With LDA, we obtain for the (001) tetragonal La$_4$Zn$_2$O surface (I4/mmm) (7.3 Å film) an electronic density of states near the Fermi level (within about 0.2 eV) of 0.885 states/eV per atom.

With HSE12s, we obtain for the (101) tetragonal Zr$_3$NbCu$_2$ surface (P4/mmm) (9.3 Å film) an electronic density of states near the Fermi level (within about 0.2 eV) of 0.820 states/eV per atom.

Calculations on a (10-10) film of ScPd2Sn (about 12 Å thick (on the ordered crystal's own axes)) with v2-sregTM yield an electronic density of states near the Fermi level (within about 0.2 eV) of 0.522 states/eV per atom.

With LDA, we obtain for the (110) tetragonal MgFe$_4$Rh$_5$ surface (P4/mmm) (8.4 Å film) an electronic density of states near the Fermi level (within about 0.2 eV) of 0.886 states/eV per atom, a DOS spin polarization near E$_F$ of -18.82 % and a largest local magnetic moment (spin contribution) of 3.149 μ_B.

With GGA-PBEsol, we obtain for PtPd6Au2 (C2/m) an electronic density of states near the Fermi level (within about 0.2 eV) of 1.544 states/eV per atom.

Calculations on the (100) tetragonal TiV$_3$ surface (P4/nmm) (7.5 Å film) with HSE06 yield an electronic density of states near the Fermi level (within about 0.2 eV) of 0.655 states/eV per atom.

Calculations on the (110) surface of SnPtGe (F-43m) (6.6 Å film) with HISS (remark: doubtful) yield an electronic density of states near the Fermi level (within about 0.2 eV) of 0.339 states/eV per atom.

Calculations on tetragonal Pd$_4$AuCu (P4/mmm) with HSE06 yield an electronic density of states near the Fermi level (within about 0.2 eV) of 0.574 states/eV per atom.

With GGA-PBEsol, we obtain for the (001) orthorhombic Ti$_3$MoRh surface (Cmcm) (8.8 Å film) an electronic density of states near the Fermi level (within about 0.2 eV) of 0.916 states/eV per atom.

With HSE06, we obtain for the (110) surface of TiTaNbMo6 (Fmm2) (8.6 Å film) an electronic density of states near the Fermi level (within about 0.2 eV) of 0.566 states/eV per atom.

Calculations on hR6-CaSi$_2$ with HSE06 yield an electronic density of states near the Fermi level (within about 0.2 eV) of 0.121 states/eV per atom.

With MS1, we obtain for the (100) tetragonal YAu$_2$Ga$_2$ surface (P4/nmm) (8.5 Å film) (remark: doubtful: the cells may differ in a second way, such as a distortion that only some of them made, so their differences needn't come from the stated change) an electronic density of states near the Fermi level (within about 0.2 eV) of 0.404 states/eV per atom.

Calculations on the (11$\bar{2}$0) rhombohedral La$_2$NiCuO$_6$ surface (R$\bar{3}$) (10.9 Å film) with GGA-PBEsol yield an electronic density of states near the Fermi level (within about 0.2 eV) of 0.335 states/eV per atom.

Calculations on tetragonal Hf$_5$NbRh$_4$ (P4/mmm) with GGA-PBEsol yield an electronic density of states near the Fermi level (within about 0.2 eV) of 0.750 states/eV per atom.

Calculations on tetragonal ZrTi$_4$ (I4/m) with GGA-PBEsol yield an electronic density of states near the Fermi level (within about 0.2 eV) of 1.455 states/eV per atom, a shear modulus (VRH average) of 36.98 GPa, a Young's modulus (Voigt–Reuss–Hill average) of 99.67 GPa, an elastic constant C$_{11}$ of 151.2 GPa, an elastic constant C$_{12}$ of 78.15 GPa and an elastic constant C$_{13}$ of 97.25 GPa.

With LDA, we obtain for the (100) tetragonal FeCo$_3$ surface (I4/mmm) (8.7 Å film) an electronic density of states near the Fermi level (within about 0.2 eV) of 1.369 states/eV per atom, a DOS spin polarization near E$_F$ of -49.41 % and a largest local magnetic moment (spin contribution) of 2.671 μ_B.